DFT results

compound & space group & functional & result \\
\hline
Y3C2 & P-3m1 & DFT-r2SCAN & ratio of the second-greatest to the greatest of the three principal plasma energies 1; share of sunlight that a flat surface absorbs 61 %; transmittance of daylight through a film 10 nm thick 37 %; plasmonic quality −ε1/ε2 at 633 nm 0.00; reflectance at 633 nm 41 %; contrast of the reflectance between polarisations at 633 nm 3 points \\
CaAg2Ga & Pnma & DFT-r2SCAN & ratio of the second-greatest to the greatest of the three principal plasma energies 0.79; share of sunlight that a flat surface absorbs 36 %; transmittance of daylight through a film 200 nm thick 0.00 %; plasmonic quality −ε1/ε2 at 555 nm 0.45; reflectance at 555 nm 62 %; contrast of the reflectance between polarisations at 555 nm 11 points \\
Ni$_2$Hf$_3$Si$_3$ & Cmcm & DFT-r2SCAN & ratio of the second-greatest to the greatest of the three principal plasma energies 0.96; share of sunlight that a flat surface absorbs 49 %; transmittance of daylight through a film 10 nm thick 26 %; plasmonic quality −ε1/ε2 at 633 nm 0.00; reflectance at 633 nm 48 %; contrast of the reflectance between polarisations at 633 nm 7 points \\
Al$_4$Ag$_3$ & R-3m & r²SCAN+D4 & ratio of the second-greatest to the greatest of the three principal plasma energies 1; share of sunlight that a flat surface absorbs 21 %; contrast of the reflectance between polarisations at 1064 nm 22 points \\
Y12MgNi6 & Im-3 & DFT-r2SCAN & ratio of the second-greatest to the greatest of the three principal plasma energies 1; share of sunlight that a flat surface absorbs 41 %; transmittance of daylight through a film 10 nm thick 26 %; plasmonic quality −ε1/ε2 at 633 nm 0.04; reflectance at 633 nm 51 %; contrast of the reflectance between polarisations at 633 nm 0 points \\
Nd$_4$GeTe$_3$ & I4/mmm & DFT-r2SCAN & ratio of the second-greatest to the greatest of the three principal plasma energies 1; share of sunlight that a flat surface absorbs 61 %; transmittance of daylight through a film 10 nm thick 50 %; plasmonic quality −ε1/ε2 at 633 nm 0.00; reflectance at 633 nm 28 %; contrast of the reflectance between polarisations at 633 nm 10 points \\
Ni$_5$B$_3$ & I4/mcm & DFT-r2SCAN & ratio of the second-greatest to the greatest of the three principal plasma energies 1; share of sunlight that a flat surface absorbs 36 %; transmittance of daylight through a film 10 nm thick 28 %; plasmonic quality −ε1/ε2 at 350 nm 0.00; reflectance at 350 nm 35 %; contrast of the reflectance between polarisations at 350 nm 1 points \\
Al$_4$Co$_5$Mn & P4/mmm & DFT-r2SCAN & ratio of the second-greatest to the greatest of the three principal plasma energies 1; share of sunlight that a flat surface absorbs 48 %; transmittance of daylight through a film 10 nm thick 30 %; plasmonic quality −ε1/ε2 at 633 nm 0.00; reflectance at 633 nm 46 %; contrast of the reflectance between polarisations at 633 nm 8 points \\
TbScTe & P4/nmm & r²SCAN+rVV10 & ratio of the second-greatest to the greatest of the three principal plasma energies 1; share of sunlight that a flat surface absorbs 50 %; transmittance of daylight through a film 10 nm thick 32 %; plasmonic quality −ε1/ε2 at 633 nm 0.00; reflectance at 633 nm 50 %; contrast of the reflectance between polarisations at 633 nm 12 points \\
W$_3$TiN$_4$ & Pm-3m & DFT-r2SCAN & ratio of the second-greatest to the greatest of the three principal plasma energies 1; share of sunlight that a flat surface absorbs 10 %; transmittance of daylight through a film 10 nm thick 26 %; plasmonic quality −ε1/ε2 at 633 nm 3.98; reflectance at 633 nm 92 %; contrast of the reflectance between polarisations at 633 nm 0 points \\
Ge$_2$Te$_3$ & P-31m & DFT-r2SCAN & ratio of the second-greatest to the greatest of the three principal plasma energies 1; share of sunlight that a flat surface absorbs 58 %; plasmonic quality −ε1/ε2 at 1550 nm 0.00; reflectance at 1550 nm 49 %; contrast of the reflectance between polarisations at 1550 nm 8 points \\
L10 PtNi & - & DFT-r2SCAN & ratio of the second-greatest to the greatest of the three principal plasma energies 1; share of sunlight that a flat surface absorbs 27 %; transmittance of daylight through a film 10 nm thick 19 %; plasmonic quality −ε1/ε2 at 300 nm 0.601; reflectance at 300 nm 54 %; contrast of the reflectance between polarisations at 300 nm 2 points \\
Ti$_3$Si$_2$ & P4/mbm & DFT-r2SCAN & ratio of the second-greatest to the greatest of the three principal plasma energies 0.68; share of sunlight that a flat surface absorbs 47 %; transmittance of daylight through a film 10 nm thick 27 %; plasmonic quality −ε1/ε2 at 633 nm 0.00; reflectance at 633 nm 50 %; contrast of the reflectance between polarisations at 633 nm 2 points \\
BiSn$_2$Ga & I-42d & r²SCAN+rVV10 & ratio of the second-greatest to the greatest of the three principal plasma energies 1; share of sunlight that a flat surface absorbs 52 %; transmittance of daylight through a film 10 nm thick 26 %; plasmonic quality −ε1/ε2 at 633 nm 0.00; reflectance at 633 nm 42 %; contrast of the reflectance between polarisations at 633 nm 0 points \\
SnFe$_5$ & P-3m1 & r²SCAN+rVV10 & ratio of the second-greatest to the greatest of the three principal plasma energies 1; share of sunlight that a flat surface absorbs 39 %; transmittance of daylight through a film 10 nm thick 29 %; plasmonic quality −ε1/ε2 at 1550 nm 0.67; reflectance at 1550 nm 78 %; contrast of the reflectance between polarisations at 1550 nm 1 points \\
Al$_2$Mn & I4/mmm & DFT-r2SCAN & ratio of the second-greatest to the greatest of the three principal plasma energies 1; share of sunlight that a flat surface absorbs 44 %; transmittance of daylight through a film 200 nm thick 0.00 %; plasmonic quality −ε1/ε2 at 555 nm 0.00; reflectance at 555 nm 47 %; contrast of the reflectance between polarisations at 555 nm 1 points \\
Ti8C3N4 & P4332 & r²SCAN+rVV10 & ratio of the second-greatest to the greatest of the three principal plasma energies 1; share of sunlight that a flat surface absorbs 42 %; transmittance of daylight through a film 10 nm thick 39 %; plasmonic quality −ε1/ε2 at 1064 nm 0.34; reflectance at 1064 nm 71 %; contrast of the reflectance between polarisations at 1064 nm 0 points \\
HgTi & P4/mmm & DFT-r2SCAN & ratio of the second-greatest to the greatest of the three principal plasma energies 1; share of sunlight that a flat surface absorbs 47 %; transmittance of daylight through a film 10 nm thick 26 %; plasmonic quality −ε1/ε2 at 300 nm 0.00; reflectance at 300 nm 36 %; contrast of the reflectance between polarisations at 300 nm 12 points \\
WTa & Cmmm & r²SCAN+rVV10 & ratio of the second-greatest to the greatest of the three principal plasma energies 0.98; share of sunlight that a flat surface absorbs 35 %; transmittance of daylight through a film 10 nm thick 20 %; plasmonic quality −ε1/ε2 at 1064 nm 1.18; reflectance at 1064 nm 79 %; contrast of the reflectance between polarisations at 1064 nm 4 points \\
Zn$_7$Pd$_4$La$_3$ & C2/m & DFT-r2SCAN & ratio of the second-greatest to the greatest of the three principal plasma energies 0.76; share of sunlight that a flat surface absorbs 35 %; transmittance of daylight through a film 200 nm thick 0.00 %; plasmonic quality −ε1/ε2 at 555 nm 0.53; reflectance at 555 nm 60 %; contrast of the reflectance between polarisations at 555 nm 5 points \\
Sn$_2$NiY$_3$ & Pnma & r²SCAN+rVV10 & ratio of the second-greatest to the greatest of the three principal plasma energies 0.71; share of sunlight that a flat surface absorbs 51 %; transmittance of daylight through a film 10 nm thick 31 %; plasmonic quality −ε1/ε2 at 1064 nm 0.00; reflectance at 1064 nm 55 %; contrast of the reflectance between polarisations at 1064 nm 9 points \\
W$_5$Ta$_3$ & Im-3m & DFT-r2SCAN & ratio of the second-greatest to the greatest of the three principal plasma energies 1; share of sunlight that a flat surface absorbs 36 %; transmittance of daylight through a film 10 nm thick 24 %; plasmonic quality −ε1/ε2 at 633 nm 0.21; reflectance at 633 nm 57 %; contrast of the reflectance between polarisations at 633 nm 0 points \\
Cu$_2$Pt$_7$Ac$_3$ & R-3m & DFT-r2SCAN & ratio of the second-greatest to the greatest of the three principal plasma energies 0.90; share of sunlight that a flat surface absorbs 42 %; transmittance of daylight through a film 10 nm thick 22 %; plasmonic quality −ε1/ε2 at 633 nm 0.03; reflectance at 633 nm 57 %; contrast of the reflectance between polarisations at 633 nm 14 points \\
Ti$_4$CO$_5$ & C2/m & r²SCAN+rVV10 & ratio of the second-greatest to the greatest of the three principal plasma energies 0.83; share of sunlight that a flat surface absorbs 65 %; transmittance of daylight through a film 10 nm thick 71 %; plasmonic quality −ε1/ε2 at 633 nm 0.00; reflectance at 633 nm 19 %; contrast of the reflectance between polarisations at 633 nm 12 points \\
Ti$_4$C$_3$S & P6$_3$/mmc & r²SCAN+rVV10 & ratio of the second-greatest to the greatest of the three principal plasma energies 0.98; share of sunlight that a flat surface absorbs 47 %; transmittance of daylight through a film 10 nm thick 34 %; plasmonic quality −ε1/ε2 at 1550 nm 0.00; reflectance at 1550 nm 64 %; contrast of the reflectance between polarisations at 1550 nm 1 points \\
Bi$_3$S$_4$ & R-3m & DFT-r2SCAN & ratio of the second-greatest to the greatest of the three principal plasma energies 1; share of sunlight that a flat surface absorbs 56 %; transmittance of daylight through a film 10 nm thick 35 %; plasmonic quality −ε1/ε2 at 633 nm 0.00; reflectance at 633 nm 34 %; contrast of the reflectance between polarisations at 633 nm 4 points \\
Hf2NbTc3 & P4/mmm & r²SCAN+rVV10 & ratio of the second-greatest to the greatest of the three principal plasma energies 1; share of sunlight that a flat surface absorbs 40 %; transmittance of daylight through a film 10 nm thick 21 %; plasmonic quality −ε1/ε2 at 633 nm 0.00; reflectance at 633 nm 45 %; contrast of the reflectance between polarisations at 633 nm 0 points \\
Sc$_5$SbTe$_5$ & C2/m & r²SCAN+rVV10 & ratio of the second-greatest to the greatest of the three principal plasma energies 0.95; share of sunlight that a flat surface absorbs 64 %; transmittance of daylight through a film 200 nm thick 0.00 %; plasmonic quality −ε1/ε2 at 555 nm 0.00; reflectance at 555 nm 35 %; contrast of the reflectance between polarisations at 555 nm 3 points \\
InY$_2$Ge$_2$ & P4/mbm & DFT-r2SCAN & ratio of the second-greatest to the greatest of the three principal plasma energies 0.87; share of sunlight that a flat surface absorbs 45 %; transmittance of daylight through a film 10 nm thick 22 %; plasmonic quality −ε1/ε2 at 633 nm 0.02; reflectance at 633 nm 58 %; contrast of the reflectance between polarisations at 633 nm 6 points \\
Zr$_2$HfC$_2$ & Fddd & DFT-r2SCAN & ratio of the second-greatest to the greatest of the three principal plasma energies 0.76; share of sunlight that a flat surface absorbs 51 %; transmittance of daylight through a film 10 nm thick 35 %; plasmonic quality −ε1/ε2 at 633 nm 0.00; reflectance at 633 nm 47 %; contrast of the reflectance between polarisations at 633 nm 8 points \\
NiFe$_4$ & Fmmm & DFT-r2SCAN & ratio of the second-greatest to the greatest of the three principal plasma energies 0.99; share of sunlight that a flat surface absorbs 36 %; transmittance of daylight through a film 10 nm thick 24 %; plasmonic quality −ε1/ε2 at 633 nm 0.14; reflectance at 633 nm 56 %; contrast of the reflectance between polarisations at 633 nm 4 points \\
ordered Zr$_{0.5}$Ti$_{1.5}$As & I4mm & r²SCAN+rVV10 & ratio of the second-greatest to the greatest of the three principal plasma energies 1; share of sunlight that a flat surface absorbs 44 %; transmittance of daylight through a film 10 nm thick 28 %; plasmonic quality −ε1/ε2 at 633 nm 0.10; reflectance at 633 nm 55 %; contrast of the reflectance between polarisations at 633 nm 2 points \\